Simulation summary

Calculations on Sn4SiGe3 (P3m1) with AM05 (remark: doubtful: it includes the strain energy of another functional's geometry) yield an energy of mixing from SnGe and SnSi in the P63/mmc structure of 3.979 meV/atom.